perovskite rubidium cobalt trifluoride
functional: r2SCAN0
calculated band gap: 6.73 eV

α-cuprous azide
functional: r2SCAN0
calculated least direct gap: 3.73 eV
experiment: band gap 4.17 eV